## cyclo[CH(SiI)CHCHCHCH]* dissociation to cyclo[CH(Si)CHCHCHCH]* + I* over the Sc/Si-terminated (010) surface of ScSi (indexed with c < a < b)
optB88-vdW//rev-vdW-DF2 results
remark: not checked against measurements; the program warned about an electronic state
reaction energy (each species adsorbed separately): -1.75 eV

## zinc-blende GaP (F-43m), Au on Ga's site, net spin 1 μB at charge -1 and 0 μB at charge -2
DD-r2SCAN results
remark: from an extrapolated curve; such barriers missed their lab check, and real ones can be far lower
classical capture barrier from the configuration-coordinate curves (hole capture at charge -2): 1.59 eV